DFT results

Within DFT-r2SCAN, Fe3Pb2 [R-3m] is found to have a calculated band gap of 0.00 eV.
Experiment gives Tm2O3 (Ia-3) a band gap of 5.4 eV. Tm2O3 [Ia-3] was studied in GW (G0W0@r²SCAN) (remark: 4f levels left out), where its calculated band gap equals 6.31 eV.
Within r²SCAN+U, V3O7 [C2/c] is found to have a calculated band gap of 0.84 eV.
Within DFT-r2SCAN, Li6OsN4 [P42/nmc] (no spin) is found to have a calculated band gap of 0.00 eV.
Within r²SCAN+rVV10, the silver cadmium gallium telluride AgCdGaTe3 [Cm, monoclinic] is found to have a calculated band gap of 0.28 eV.
pyrochlore bismuth platinate was studied in DFT-HSE06, where its calculated band gap equals 2.12 eV.
AsCuGa2S2 [I-4m2, tetragonal] was studied in DFT-HSE06, where its calculated band gap equals 1.20 eV.
Se4TeZn5 [I-4, tetragonal] was studied in DD-RSH-CAM with spin-orbit coupling, where its calculated band gap equals 2.78 eV.